DFT-PBEsol predicts that a neutral Co-on-Hf antisite defect in intermetallic HfCo2 in Fd-3m (24-atom cell) (remark: doubtful) has a spin polarisation near the Fermi level of -42.26 %, a net spin moment of the cell of 13.83 μB and a largest spin moment on one atom of 1.237 μB.